First-principles data

[DFT-r2SCAN] niobium vanadium carbide (NbV2C2) [R-3m, rhombohedral]: density = 6.526 g/cm³, mean distance to the nearest neighbour = 2.060 Å, lattice constant a = 3.023 Å, lattice constant c = 21.10 Å, mean distance from the Nb site to its 6 nearest neighbours = 2.234 Å